Simulation summary

TASK gives a •C≡Si3 center with O added close to the SiO₂/4H-SiC{0001} interface (0.9 Å into the 4H-SiC from its (0001̄) carbon-face interface with SiO₂ (interface 2)) (remark: one site in one model; shallow levels aren't counted; a lower structure may be missing; the passivant also bonds to other atoms) a most stable defect charge state at the valence-band edge of 4H-SiC of 1 e and a q(E_F = E_C), 4H-SiC of -1 e.

r2SCAN gives interstitial C near the interface of Al2O3 on 4H-SiC(0001) (1.7 Å into the amorphous Al2O3 from interface 2, the C face, (000-1), of 4H-SiC against Al2O3, bonded to 1 Al + 2 O at charge 0, bonded to 2 Al + 1 O at charge -4) (remark: one site in one model; shallow levels aren't counted; includes a wider rearrangement of the stack; its rebonding leaves an atom further out short of a bond; involves a charge that breaks a bond of the interface's own; the defect moves or rebonds away from this site) a most stable defect charge state at the valence-band edge of 4H-SiC of 0.00 e and a q(E_F = E_C), 4H-SiC of -4 e.